compound	symmetry	system	method	result
orthorhombic Fe<sub>3</sub>Mn<sub>2</sub>GeSi<sub>2</sub>	Cmcm	(110) face	DFT (r2SCAN)	work function φ 4.95 eV
rhombohedral Hf<sub>8</sub>ScY<sub>11</sub>Rb<sub>4</sub>O<sub>36</sub>	R-3m	-	r²SCAN+rVV10	density ρ 6.67 g/cm3; cohesive energy 7.17 eV/atom